SnSe grown in a hydrogen ambient (10^0 bar, 700 °C, anion share 1) with Na at a doping level of 10^19.6 cm⁻³; VASP (PBEsol) (remark: in holes, at the solubility limit); log10 of the doping limit per cm³: 20.87
ZrSnSb [Pnma]; DFT (PBEsol); net moment: 0.00 μB per atom